DFT results

1. an interstitial N2 molecule in amorphous Ga-Zn oxide (Ga:Zn = 2:1), Fermi level at the conduction band minimum, against N2 gas: DD-PBE0 (remark: a learned potential made the glass; not checked against measurements; without dispersion) σ(E_f) across void-adjacent sites for q = 0 0.37 eV
2. one excess H₂O, molecular or hydrolysed into two hydroxyls, in a-GaZnO (Ga:Zn = 1:1), E_F at the CBM, relative to gas-phase H2O: DD-PBE0 (remark: a learned potential made the glass; not checked against measurements, and a related check on crystals missed; without dispersion) σ(E_f) over sites next to voids, two-hydroxyl form, q = 0 0.46 eV, standard deviation of the molecular-configuration formation energy over sites neighbouring voids, charge 0 0.19 eV